Calculated properties

According to transition-state theory on PBEsol with r2SCAN+rVV10's prefactor, a single Ir adatom at an Zn-substituted B-type step of Ir(111), with every second edge atom replaced by Zn (remark: the same calculation in r2SCAN+rVV10 missed its lab check on barriers; the adatom is metastable, as it's lower once it enters or rearranges the surface; the added element's arrangement is assumed; the prefactor is assumed, and may be tenfold off) has a frequency per pathway of exchange descent at the step edge at 25 °C of 1100 s⁻¹, a frequency per pathway of exchange descent at the step edge at 100 °C of 83000 s⁻¹, a frequency per pathway of exchange descent at the step edge at 250 °C of 1.1e+07 s⁻¹ and a frequency per pathway of exchange descent at the step edge at 400 °C of 1.7e+08 s⁻¹.